LDA predicts that BaSrCa4F12 (C2/m) has an enthalpy of mixing ΔH_mix from the Immm end members BaCa2F6 and SrCa2F6 of 2.578 meV atom⁻¹.